First-principles data

ωB97M-V//r2SCAN+rVV10 predicts that the reaction O-H* + Ru(tmm)(CO)3 → O-Ru(CO)3(tmm·H)* (Ru(tmm)(CO)3 = tricarbonyl(trimethylenemethane)ruthenium) at a full inhibitor layer of (dimethylamino)trimethylsilane (bound by SiMe3(NMe2) → SiC3H9* + C2H6N*; 0.7 per nm²) on dried amorphous SiO2, with strained, exposed Si and 1.4 free OH per nm² (1.45 nm² cell) (remark: not checked against measurements; one patch of a glass that a learned potential made; the slab has a lower form) has an apparent barrier (transition state vs. separated reactants) of 0.60 eV, an E_TS − E_IS, with the adsorbed state as initial state (IS) of 1.41 eV, a transition-state energy difference between the inhibited and uninhibited surfaces (inhibited − uninhibited, each at its best site) of 0.22 eV and a final-state energy with products adsorbed, relative to reactants at infinite separation of -0.85 eV.

transition-state theory on ωB97M-V//r2SCAN+rVV10 predicts that HfCl4 adsorbed on a full inhibitor layer of butyltrihydroxysilane (bound by Si(nBu)(OH)3 + OH* → SiC4H11O3* + H2O; 4.2 per nm²), less one molecule per cell, on amorphous HfO2 surface with an OH density of 6.7 nm⁻² (at a gas pressure of 10 Pa, in a 1.19 nm² simulation cell) (remark: not checked against measurements; one patch of a glass that a learned potential made; the reference layer relaxed to a lower form; with estimated vibrations) has a base-10 logarithm of the equilibrium fractional coverage of the intact adsorbate at 250 °C, without reactions of 0.0.

transition-state theory on rev-vdW-DF2//r2SCAN+rVV10 predicts that the reaction MoF6 → MoF5* + F* at a full inhibitor layer of ethanol (bound by EtOH → C2H5O* + ½ H2; 6.7 per nm²) on clean (110) surface of tungsten (at a gas pressure of 10 Pa, in a 1.48 nm² simulation cell) (remark: not checked against measurements; from a constrained structure, not a true saddle; the rate leaves out the wait in a deeper state, so may be far too fast; the top may be a constrained point on the way into the layer; with estimated vibrations) has a log10 of the reverse rate constant in s⁻¹ at 400 °C of 2.3 and a log10 of the reactive sticking coefficient at 400 °C of -2.4.

transition-state theory on r2SCAN+rVV10 predicts that the reaction 2 SiC4H11O3* → SiC4H12O3* + C4H9 + SiHO3* at a full inhibitor layer of butyltrihydroxysilane (bound by Si(nBu)(OH)3 → SiC4H11O3* + ½ H2; 5.6 per nm²) on bare TiN(100) (1.78 nm² cell) (remark: this method missed its lab check on layers' densities and losses; other bonds change too; with estimated vibrations) has an Arrhenius activation energy of the forward reaction at 250 °C of 3.23 eV, a log10 of the forward pre-exponential factor (in s⁻¹) at 250 °C of 13.7, a log10 of the forward reaction rate constant in s⁻¹, T = 250 °C of -17.4 and a log10 of the gross forward rate per site in s⁻¹ at 250 °C, not corrected for the reverse reaction of -17.4.

r2SCAN+rVV10 predicts that the reaction Hf(NMe2)4 → Hf(NMe2)3* + NMe2* (Hf(NMe2)4 = tetrakis(dimethylamido)hafnium) at a full inhibitor layer of diethyl disulfide (bound by Et2S2 → 2 C2H5S*; 2.5 per nm²), less one molecule per cell, on clean (0001) surface of ruthenium (supercell area of 1.57 nm²) has a transition-state Hf–N distance (reacting atoms) of 2.71 Å, a transition-state Hf–Ru distance (reacting atoms) of 3.16 Å and a transition-state N–Ru distance (reacting atoms) of 2.49 Å.

transition-state theory on r2SCAN+rVV10 predicts that the reaction Hf(NMe2)4 → Hf(NMe2)3* + NMe2* (Hf(NMe2)4 = tetrakis(dimethylamido)hafnium) at a full inhibitor layer of aniline (bound by aniline → C6H6N* + ½ H2; 3.7 per nm²), less one molecule per cell, on bare Cu(110) (1.08 nm² cell, gas at 10 Pa) (remark: not checked against measurements; with estimated vibrations) has a log10 of the pre-exponential factor for the reaction from the adsorbed state in s⁻¹ at 250 °C of 13.1 and a log10 k_fwd (k_fwd in s⁻¹, adsorbed reactant) at 250 °C of 2.7.